Simulation summary

Q: What does r²SCAN+rVV10 give for the reaction O-H* + Sb(NMe2)3 → O-Sb(NMe2)2* + HNMe2 (first ligand exchange) on α-cristobalite SiO2(101) with 4.9 single silanols per nm² (1.63 nm² cell)?
A: The bond distance of the new Sb-O bond in the product state is 1.97 Å.